Compound; Symmetry; Theory; Remark; Result; lab value
MoN(10−11)/Mo(110) interface; -; r2SCAN+rVV10; -; "ideal work of separation 4.90 J m⁻²; work of adhesion (limited to the metal's work of cohesion) 4.90 J m⁻²; contact angle 63.1 deg; vertical distance across the interface 1.71 Å"; -
In0.5625Ga0.4375As/In0.6875Al0.1875Ga0.125As on In0.625Al0.375As(001); -; HSE06 + spin-orbit coupling; -; "barrier height for electrons going from In0.5625Ga0.4375As to In0.6875Al0.1875Ga0.125As 0.135 eV; barrier height for holes going from In0.5625Ga0.4375As to In0.6875Al0.1875Ga0.125As 0.106 eV; calculated energy gap of In0.5625Ga0.4375As 0.540 eV; calculated energy gap of In0.6875Al0.1875Ga0.125As 0.781 eV"; -
Fe2Co3B2; I41/amd, no. 141; r2SCAN; -; "theoretical density 7.68 g/cm³; energy relative to the most stable decomposition products 152 meV atom⁻¹; atomisation energy per atom 5.23 eV per atom; D(E_F) 0.64 per eV per atom"; -
cubic Si(111) covered by A-type Nd2O3(01-11), coincidence cell 2; -; r2SCAN+rVV10 with HSE06 band edges; 4f levels left out; "barrier height for holes going from Nd2O3 to Si -3.07 eV; barrier height for electrons going from Si to Nd2O3 1.08 eV"; -
wurtzite-derived Zn2PN3(100)/cubic C(110) interface; -; r2SCAN+rVV10; -; minimum interfacial distance 1.45 Å; -
Fd-3m PrMg2(111) on P63mc GaN(10-10); -; r2SCAN+rVV10 with HSE06 band edges; "this method failed a lab check: a barrier's change between two metals on one substrate; 4f levels left out"; "E_c − E_F at the interface 0.622 eV; E_F − E_v at the interface 2.58 eV"; -
W(110) on TaN-ended TaN(0001) (ε-TaN structure); -; r2SCAN+rVV10; -; "ideal work of separation 4.01 J m⁻²; work of adhesion (limited to the metal's work of cohesion) 4.01 J m⁻²; contact angle 88.6 deg; vertical distance across the interface 1.89 Å"; -
InAs–GaSb heterointerface (substrate: In0.5625Ga0.4375As(001)); -; HSE06 + spin-orbit coupling; -; "barrier height for electrons going from InAs to GaSb 1.02 eV; barrier height for holes going from InAs to GaSb -0.690 eV; calculated energy gap of InAs 0.325 eV; calculated energy gap of GaSb 0.655 eV"; "the interface of GaSb with InAs: valence band offset 0.51 eV (GaSb's edge is the higher, (001) face); the interface of InAs with GaSb: conduction band offset 0.88 eV (GaSb's edge is the higher, 300 K)"
tetragonal Ta2Si(101)/monoclinic HfO2(111) interface; -; r2SCAN+rVV10; -; "minimum interfacial distance 1.97 Å; interface dipole (ID) 0.259 eV"; -
In0.125Ga0.875N–Al0.5Ga0.5N heterointerface (substrate: GaN(0001)); -; HSE06 + spin-orbit coupling; -; "barrier height for electrons going from In0.125Ga0.875N to Al0.5Ga0.5N 0.907 eV; calculated energy gap of In0.125Ga0.875N 2.75 eV; calculated energy gap of Al0.5Ga0.5N 4.12 eV"; -
Fm-3m Pt(100) on P4/nmm BiOCl(001), fit 2; -; r2SCAN+rVV10 with HSE06 band edges; this method failed a lab check: a barrier's change between two metals on one substrate; "E_c − E_F at the interface 0.0247 eV; E_F − E_v at the interface 3.34 eV"; -
weberite-type Ca2Sb2O7; -; r2SCAN; -; "modulus of rigidity 96 GPa; Young's modulus (Y) 240 GPa"; -
C49-TiSi2 in contact with BP(110); -; r2SCAN with HSE06 band edges; "this method failed a lab check: a barrier's change between two contacts on one III–V crystal; this method failed a lab check: a barrier's change between two nitrides or other such compounds on Si or Ge"; "E_c − E_F at the interface 1.17 eV; E_F − E_v at the interface 0.780 eV"; -
I4/m Ti5Se4(100) on Fm-3m NaCl(100), fit 3; -; r2SCAN+rVV10; -; "minimum interfacial distance 2.65 Å; interface dipole (ID) 0.541 eV"; -
fcc Ag(100)/cubic ScF3(100) contact; -; r2SCAN+rVV10 with HSE06 band edges; this method failed a lab check: a barrier's change between two metals on one substrate; "E_c − E_F at the interface 1.49 eV; E_F − E_v at the interface 7.30 eV"; -
Ba3Be electrode on a-HfSiO4; -; r2SCAN; a learned potential made the glass; work function of the separated electrode 2.31 eV; -